Ti$_{3}$AlC (Pm-3m, cubic) was studied in r²SCAN+DMFT at 600 K with a fixed double counting, paramagnetic, where its paramagnet's gap by DMFT equals 0.0 eV, its mass enhancement by DMFT equals 1.18, its largest instantaneous local moment along one axis by DMFT equals 1.58 μB and its paramagnet's largest lasting local moment along one axis by DMFT equals 0.09 μB.
Mg2BiN (Imma) was studied in r²SCAN+rVV10, where its bulk modulus equals 76 GPa.
Li$_{2}$B$_{2}$S$_{5}$ (Cmcm, orthorhombic) was studied in derived from diffusion Monte Carlo on cohesion (with LDA's fixed nodes) and from the RPA on formation and cohesion (on r²SCAN's orbitals), where its shortfall of the RPA's cohesive energy equals 0.25 eV per atom.
Within HSE06 hybrid DFT, La$_{2}$Mn$_{2}$O$_{3}$S$_{2}$ (I4/mmm, tetragonal) is found to have a computed least direct gap of 3.20 eV.
Within r²SCAN+U, Mn2AsO2(PO4) (Pnma) is found to have a formation energy of -2.08 eV/atom.
The (310) face of sodalite-type Ca$_{4}$Al$_{6}$O$_{12}$Te was studied in r2SCAN meta-GGA (remark: perhaps lowered by a distortion), where its surface energy equals 1.43 J/m2.
zinc-blende CuCl (F-43m) was studied in r2SCAN meta-GGA, where its magnetic moment equals 0.00 μB/atom.
Mg2Co5GeB2 (P4/mbm) was studied in r2SCAN meta-GGA, where its formation energy equals -0.20 eV/atom.
The (001) face of CuGa$_{2}$AsS$_{2}$ (I-4m2, tetragonal) was studied in r²SCAN+rVV10 (remark: may be polar), where its surface energy equals 1.45 J/m2.
rocksaline MgWN$_{2}$ was studied in r2SCAN meta-GGA, where its shear strain at the peak stress equals 18 % and its ideal shear strength of the (001) planes along a equals 20.88 GPa.
Within r²SCAN+rVV10, the (111) face of NaHoCl$_{4}$ (P-1, triclinic) (remark: 4f levels left out) is found to have an ionization potential of 7.86 eV.
C$_{18}$H$_{5}$BO$_{2}$NSClF$_{10}$ (P-1, triclinic) was studied in HSE06+D3, where its computed band gap equals 4.54 eV.